ωB97M-V/SMD//B3LYP-D4 run on Si–N scission of a water-solvated silicon nitride cluster (Si(OH)₃-NHSiH₃) by HF in combination with the H₃O⁺ cation, 3 additional explicit water molecules, 1 M preassociated etchant, associative pathway (remark: this method missed its lab check) finished: free energy of the pre-reaction complex with respect to the isolated reactants at 25 °C = 14.8 kJ/mol, Gibbs energy of activation for TS1 measured from the separated reactants (Si-F formation and H transfer, 25 °C) = 27.5 kJ/mol, Gibbs free energy of the intermediate (adduct) relative to the separated reactants at 25 °C = -19.3 kJ/mol, Gibbs free energy of TS2 (Si–N bond cleavage) relative to the separated reactants at 25 °C = -5.8 kJ/mol, ΔG of the product complex vs. separated reactants (25 °C) = -63.9 kJ/mol
ωB97M-V/SMD//B3LYP-D4 run on reaction of H₃PO₄ with SiF₃–OSiH₃ (model compound for SiO₂) that cleaves the Si–O linkage in aqueous solution, 3 extra explicit H2O, [etchant] = 1 M, associative pathway (remark: this method missed its lab check) finished: free energy of the pre-reaction complex with respect to the isolated reactants at 25 °C = 25.5 kJ/mol, Gibbs free energy of the first intermediate (adduct) relative to the separated reactants at 25 °C = 16.9 kJ/mol, Gibbs free energy of TS2 (Si–O bond formation) relative to the separated reactants at 25 °C = 27.4 kJ/mol, ΔG(IM2) relative to isolated reactants (adduct, T = 25 °C) = 12.9 kJ/mol, G_rel of the 3rd intermediate (adduct, T = 25 °C, zero at isolated reactants) = 20.7 kJ/mol, G_rel of TS4 (Si-O scission, H transfer, T = 25 °C, isolated reactants as zero) = 49.6 kJ/mol